When the (010) surface of MgTe2Zn (space group Pna21) (film 13.3 angstroms in thickness) is calculated with r2SCAN+D3(BJ)-ATM, the surface formation energy is 0.39 J m⁻².
We ran MACE-MPA-0 (machine-learned potential) on the (110) surface of pyrite PdN2 (space group Pa-3) (5.1 Å film) and found that its surface formation energy is -0.95 J m⁻².